Computed values

crystal, method, remark, result
Si covered by a-Hf0.8Al0.2O1.9, "r²SCAN with hybrid band edges, after melting in r²SCAN", this method failed its lab check, CBO (Hf0.8Al0.2O1.9 − Si) 1.958 eV; VBO (Si − Hf0.8Al0.2O1.9) 3.315 eV
film of rhombohedral MgPdF6(01-12) on monoclinic TaON(100), r²SCAN+rVV10 with HSE06 band edges, -, VBO (MgPdF6 − TaON) -2.46 eV; CBO (MgPdF6 − TaON) -1.30 eV
film of cubic InAs(110) on zinc-blende ZnTe(110), hybrid DFT (HSE06), this method missed its lab check, CBO (InAs − ZnTe) -1.64 eV
"largely disordered SrTi deposited on a-HfO2, with 4.5 O/nm² at the interface", r²SCAN with HSE06 band edges, a learned potential made the glass; doubtful, Φ_Bp 4.494 eV
crystalline Nb3Pb on amorphous HfO2 with 4.5 O/nm² between them, DFT (r2SCAN), a learned potential made the glass, vacuum WF of the gate electrode with the dielectric removed 4.539 eV; unrelaxed W_sep 2.284 J m-2
film of scheelite-type SrZnF4(112) on trigonal La2O3(0001), r²SCAN+rVV10 with HSE06 band edges, -, VBO (SrZnF4 − La2O3) -2.71 eV; CBO (SrZnF4 − La2O3) -0.33 eV
orthorhombic CoGe2(110)/cubic CrN(100) interface, r²SCAN+rVV10, this method failed a lab check: work of separation, W_sep 2.15 J m-2
chalcopyrite CuBS2(110)/rhombohedral MoS2(0001) interface, r²SCAN+rVV10, -, W_sep 0.28 J m-2; minimum atom–atom distance between film and substrate 3.30 angstrom; interface dipole potential -0.14 eV
Fm-3m YSb(100) on P63/mmc SrAgP(10-14), r²SCAN+rVV10, this method failed a lab check: work of separation, W_sep 0.99 J m-2
MoIr deposited on AlGaN2(000-1), r²SCAN with HSE06 band edges, this method failed its lab check, Φ_Bn 2.09 eV; Φ_Bp 2.09 eV
"In0.125Al0.4375Ga0.4375N/Al0.8125In0.1875N heterojunction, strained to GaN (0001)", HSE06 + SOC, -, CBO (Al0.8125In0.1875N − In0.125Al0.4375Ga0.4375N) 0.204 eV; theoretical band gap E_g of In0.125Al0.4375Ga0.4375N 3.548 eV
Si0.375Ge0.625/Ge on Si(001), HSE06 + SOC, -, CBO (Ge − Si0.375Ge0.625) 0.169 eV; VBO (Si0.375Ge0.625 − Ge) -0.406 eV; theoretical band gap E_g of Si0.375Ge0.625 0.693 eV; theoretical band gap E_g of Ge 0.455 eV
amorphous Ti0.7Sm0.3O1.85 on 4H-SiC, dielectric-dependent PBE0, a learned potential made the glass; 4f levels left out, theoretical insulator band gap 4.801 eV
BaGe deposited on 6H-SiC(0001), DFT (r2SCAN), -, γ_int 1.94 J m-2
film of orthorhombic ScAlN2(110) [wurtzite (10-10)] on rhombohedral BaTiO3(11-20), r²SCAN+rVV10 with HSE06 band edges, -, VBO (ScAlN2 − BaTiO3) 2.64 eV; CBO (ScAlN2 − BaTiO3) 3.19 eV
Pnma SrZnO2(001) on P212121 BaGeO3(001), r²SCAN+rVV10 with HSE06 band edges, -, VBO (SrZnO2 − BaGeO3) 1.27 eV; CBO (SrZnO2 − BaGeO3) -0.38 eV